DFT results

| formula | symmetry | case | functional | result |
|---|---|---|---|---|
| NiSi$_2$Zr | Pmn2$_1$ | - | r2SCAN+rVV10 | electronic DOS in a window of about ±0.2 eV centered on the Fermi energy 0.256 states/eV per atom |
| CaLiPb$_2$ | F$\bar{4}$3m | - | RPBE | electronic DOS in a window of about ±0.2 eV centered on the Fermi energy 0.454 states/eV per atom; mean magnitude of the group velocity on the Fermi surface 6.374 10⁵ m/s; second-order elastic constant C$_{11}$ 20.63 GPa; second-order elastic constant C$_{12}$ 29.62 GPa; second-order elastic constant C$_{44}$ 9.85 GPa |
| C$_4$NbV$_3$ | Cmmm | - | DFT-PBE | electronic DOS in a window of about ±0.2 eV centered on the Fermi energy 0.506 states/eV per atom |
| AlLa$_2$RuS$_6$ | P4/mmm | - | DFT (LDA) | electronic DOS in a window of about ±0.2 eV centered on the Fermi energy 0.486 states/eV per atom; DOS spin polarization near E$_F$ -12.32 % |
| GeMoSi$_5$W$_2$ | Cm | - | DFT (r2SCAN) | electronic DOS in a window of about ±0.2 eV centered on the Fermi energy 0.081 states/eV per atom |
| BiRh$_2$ | Fm$\bar{3}$m | - | vdW-DF-cx | electronic DOS in a window of about ±0.2 eV centered on the Fermi energy 0.511 states/eV per atom; mean magnitude of the group velocity on the Fermi surface 5.901 10⁵ m/s; modulus of rigidity (Hill average) 28.56 GPa; VRH Young's modulus 80.08 GPa; second-order elastic constant C$_{11}$ 172.9 GPa; second-order elastic constant C$_{12}$ 118.1 GPa |
| SiZr | Cmmm | - | DFT (LDA) | electronic DOS in a window of about ±0.2 eV centered on the Fermi energy 0.463 states/eV per atom |
| AuInSn | Cm | +3% biaxial strain in the (001) plane, other dimensions held | DFT (LDA) | electronic DOS in a window of about ±0.2 eV centered on the Fermi energy 0.346 states/eV per atom; strain energy 20.09 meV per atom; average of the two in-plane principal stresses (tension taken as positive) 4.599 GPa |
| Ni2PtPd | P4/mmm | - | DFT-PBE | electronic DOS in a window of about ±0.2 eV centered on the Fermi energy 1.510 states/eV per atom; mean magnitude of the group velocity on the Fermi surface 2.633 10⁵ m/s; DOS spin polarization near E$_F$ -67.21 %; maximum local spin moment 0.771 μB; Drude ħω_p (rms average over x, y and z) 6.260 eV; free-carrier plasma energy in the ab plane 6.452 eV |
| AgCuCoSn | F-43m | at 2.5 GPa | DFT-PBE | electronic DOS in a window of about ±0.2 eV centered on the Fermi energy 0.666 states/eV per atom; mean magnitude of the group velocity on the Fermi surface 4.665 10⁵ m/s; DOS spin polarization near E$_F$ -31.65 % |
| C$_5$Si$_3$W$_2$ | R3m | +1% uniaxial strain along [0001] | DFT-PBE | electronic DOS in a window of about ±0.2 eV centered on the Fermi energy 0.271 states/eV per atom |
| GePt | F$\bar{4}$3m | - | DFT-PBEsol | electronic DOS in a window of about ±0.2 eV centered on the Fermi energy 0.428 states/eV per atom; mean magnitude of the group velocity on the Fermi surface 9.379 10⁵ m/s |